Simulation summary

crystal	symmetry	system	theory	remark	⁹³Nb NQCC [MHz]
monoclinic ZrO$_2$	P2$_1$/c	niobium dopant on a zirconium site paired with a gallium dopant on a zirconium site, charge -1, spin 1/2, about C1 symmetry, nucleus: Nb with 7 O at 1.99 to 2.28 Å, part of the defect and with the most spin	PBEsol on HSE06 geometries	not checked against measurements	109
3C-GaP	-	niobium dopant on a gallium site, charge +1, spin 1/2, about D2d symmetry, nucleus: Nb with 4 P at 2.42 Å, part of the defect and with the most spin	r2SCAN on HSE06 geometries	not checked against measurements	-39.4